First-principles data

Task: estimate the DFT-r2SCAN result for TlNbB<sub>2</sub>O<sub>6</sub> (space group No. 33).
Answer: energy separation ΔE to the next valence band 0.00 eV

Q: What does DFT-r2SCAN give for NbMn<sub>2</sub>Pt (space group No. 123)?
A: The net magnetization is 1.24 Bohr magnetons per atom.

Task: estimate the DFT-r2SCAN result for BaNi<sub>9</sub>P<sub>5</sub> (space group No. 194).
Answer: cell volume per atom 13.1 Å^3/atom

Q: What does r²SCAN+rVV10 give for Rb2AgInBr6 (space group P21/c)?
A: The effective electron mass in the b direction is 0.35 m₀, the electron m* at 9° relative to the a–b plane normal is 0.38 m₀ and the effective mass m<sub>n</sub>* for electrons 9° away from the a axis is 0.41 m₀.

Q: What does DFT-r2SCAN give for Sr<sub>3</sub>La<sub>3</sub>Si<sub>4</sub> (space group No. 38)?
A: The Fermi-level DOS projected onto Sr 4d orbitals (per eV per Sr atom) is 0.14, the Fermi-level DOS projected onto La 5d orbitals (per eV per La atom) is 0.26, the Fermi-level DOS projected onto La 4f orbitals (per eV per La atom) is 0.035 and the Fermi-level DOS projected onto Si 3p orbitals (per eV per Si atom) is 0.19.

Task: estimate the r²SCAN+U result for Fr2K4Fe2O5 (space group C2/m).
Answer: average Bader volume per Fr atom 38.7 Å³, average Bader volume per K atom 19.7 Å³, average Bader volume per Fe atom 16.1 Å³ and average Bader volume per O atom 18.6 Å³

Q: What does DFT-r2SCAN give for Ba<sub>2</sub>GaAl<sub>2</sub> (space group No. 12) (remark: metallic, and in good metals electrons carry most of the heat)?
A: The B/G is 1.45, the longitudinal acoustic velocity is 3.81 km/s, the S-wave velocity V<sub>S</sub> is 2.28 km/s, the mean acoustic wave velocity is 2.53 km/s, the θ<sub>Debye</sub> is 235 K and the lower limit of lattice thermal conductivity is 0.46 W/mK.

Q: What does DFT-HSE06 give for Ba<sub>3</sub>WN<sub>3</sub> (space group No. 176)?
A: The computed SOC-corrected band gap is 0.00 eV.

Task: estimate the r²SCAN+rVV10 result for C4H9B5La2O15 (space group Cc).
Answer: number of 5d electrons per lanthanum atom in filled states 1.0, centre of gravity of the occupied La 5d states with respect to the top of the valence band -2.95 eV, number of 4f electrons per lanthanum atom in filled states 0.2, centre of gravity of the occupied La 4f states with respect to the top of the valence band -1.95 eV, number of 1s electrons per hydrogen atom in filled states 0.5 and centre of gravity of the occupied H 1s states with respect to the top of the valence band -4.47 eV

Task: estimate the r²SCAN+rVV10 result for Fr<sub>2</sub>LiGdI<sub>6</sub> (space group No. 225).
Answer: net magnetization 0.70 Bohr magnetons per atom

Q: What does DFT-HSE06 give for PuTeCl (space group No. 11)?
A: The computed electronic band gap is 1.87 eV.

Task: estimate the r²SCAN+rVV10 result for CuInUSe<sub>3</sub> (space group No. 63).
Answer: computed lowest direct bandgap 0.54 eV and computed SOC-corrected band gap 0.31 eV